First-principles data

compound	space group	system	theory	remark	result
monoclinic RbO₃	No. 14	-	derived from displacements and Berry phases for the dielectric response (r2SCAN)	-	lowest polar transverse optical phonon frequency ωTO 55 1/cm
HfTi5N4	C2/m	(11-2) surface	DFT (r2SCAN)	-	workfunction 3.21 eV
pyrite-type MgTe₂	-	-	r2SCAN+rVV10	-	calculated density 5.31 g cm⁻³; energy above the lowest-energy combination of other phases -30 meV per atom; atomisation energy per atom 2.99 eV per atom
Na2PtS2	Cmc21	(021) surface	r2SCAN+rVV10	-	surface energy γ 0.56 J m⁻²
cubic MnCo	No. 221	(310) surface plane	DFT (r2SCAN)	-	surface energy γ 2.33 J m⁻²
tetragonal NiTaO₄	No. 109	(310) surface plane	DFT (r2SCAN)	may be polar	surface energy γ 1.12 J m⁻²
rhombohedral Fe₃Co₃Si₂	No. 160	-	DFT (r2SCAN)	-	volume per atom 10.8 Å^3/atom
orthorhombic Rb₂Pd₃S₄	No. 70	-	r2SCAN+rVV10	-	calculated density 4.75 g cm⁻³; energy above the lowest-energy combination of other phases -48 meV per atom; atomisation energy per atom 3.89 eV per atom
tetragonal Mg₂CdZn₂Te₅	No. 119	-	r2SCAN with the gap of HSE06, with independent particles	-	max. principal optical refractive index extrapolated to zero photon energy 2.52; oscillator energy in the single-oscillator model of refractive index dispersion 5.0 eV
triclinic Hg₃WO₆	No. 2	-	r2SCAN+rVV10	-	shear modulus 16 GPa; elastic modulus 45 GPa
orthorhombic Mg₂CoV₂O₈	No. 64	-	r2SCAN+U, quasi-harmonic to first order	-	average linear thermal expansion coefficient at 300 K (r2SCAN+U) 8.2 ×10⁻⁶ K⁻¹; r²SCAN+U average coefficient of linear thermal expansion between 300 and 1000 K 9.8 ×10⁻⁶ K⁻¹; mode-averaged Gruneisen parameter ⟨γ⟩ at T = 300 K calculated with r²SCAN+U 1.09; αK_T at 300 K from r²SCAN+U 2.97 MPa/K
Pu2C3-type Y₂C₃	-	-	r2SCAN, from the Fermi surface	-	average plasma frequency ωp 1.35 eV
Ru8Rh	I4/mmm	-	r2SCAN+DMFT at 600 K with a fixed double counting, paramagnetic, with an assumed rate for phonons	with mostly assumed scattering	DMFT resistivity at 600 K 9.00 μΩ·cm; DMFT Seebeck coefficient at 600 K 2.3 μV K⁻¹
SrLaGa3	Cmcm	-	DFT (r2SCAN)	-	calculated density 5.44 g cm⁻³; energy above the lowest-energy combination of other phases 70 meV per atom; atomisation energy per atom 3.47 eV per atom; electronic DOS g(EF) 0.66 per eV per atom
orthorhombic LuAlO₃	No. 62	-	DFT (r2SCAN)	-	volume per atom 9.9 Å^3/atom
triclinic K₄ThO₄	No. 2	(011) surface plane	DFT (r2SCAN)	-	E_vac − E_VBM 2.36 eV
ZnMnFe4O8	F-43m	-	r2SCAN+U with independent particles and r2SCAN+U's gap, where absorption reaches 1 per μm	0.47 eV above the gap	absorption onset (α = 1 μm⁻¹) 1.80 eV
monoclinic NbNi₂Te₃	No. 11	-	r2SCAN+rVV10	-	incompressibility 38 GPa
Sc5Se4	I4/m	(100) surface	DFT (r2SCAN)	-	workfunction 2.97 eV
triclinic Ba₆YMn(BO₃)₆	No. 2	-	r2SCAN+U	-	incompressibility 85 GPa
Sn3S4	C2/m	-	Boltzmann equation in r2SCAN+rVV10	-	off-diagonal fraction κOD/κL at 300 K (BTE, r2SCAN) 13.65 %; lattice thermal conductivity anisotropy ratio κ_max/κ_min at 300 K (BTE, r2SCAN) 3.85; lattice thermal conductivity along the least conductive direction at 300 K (dispersion-corrected r2SCAN) 0.572 W/m·K; average frequency-normalised phonon broadening at 300 K from r2SCAN including dispersion interactions 5.1 %; directionally averaged lattice thermal conductivity κL at 300 K from the r2SCAN phonon BTE 1.33 W/m·K
tetragonal Ti₄Re₃Ni	No. 123	-	DFT (r2SCAN)	-	formation enthalpy -0.45 eV per atom
KNa2BaFeTi3Si4O18	P1	-	HSE06, on the structure from r2SCAN+U, of the electrons alone, at long wavelengths	-	birefringence 0.138; refractive index 1.795
trigonal YSc₂S₃	No. 164	-	isotropic Eliashberg theory in r2SCAN	-	superconducting Tc within the isotropic approximation to Eliashberg theory 6.6 K